First-principles data

tetragonal intermetallic TiFe₂Cd (P4/mmm, tetragonal) by r²SCAN (remark: doubtful: it relaxed to a cell whose proportions differ from the given one's by over 8%) => lowest optical phonon at the zone centre (negative if imaginary) 63.62 cm⁻¹
trigonal ordered Rb₀.₅K₂.₅P (P3m1, trigonal) by HSE06 (remark: doubtful) => hole mass (harmonic mean over directions) 2.006 m_e
tetragonal barium niobium oxide Ba₂NbO₄ (I4/mmm, tetragonal) by HSEsol => density of states within about 0.2 eV of the Fermi level 0.266 states/eV per atom
triclinic Pb₄Sb₆S₁₃ (P1, triclinic), at p = 1.5 GPa by HSE06 => calculated band gap 1.43 eV
tetragonal intermetallic NbZn₂Al (P4/mmm, tetragonal) by PBEsol => bulk modulus 139 GPa
monoclinic TaI₃Br (C2/m, monoclinic) by evGW0@r2SCAN => calculated band gap 1.68 eV
tetragonal YSb₂O₄Cl (P4/mmm, tetragonal) by HSE06 => calculated smallest direct gap 2.450 eV, hole mass (harmonic mean over directions) 0.731 m_e
triclinic ordered Sr₀.₅Ca₀.₅Pb₂O₅ (P1, triclinic) by r2SCAN0 => calculated band gap 2.29 eV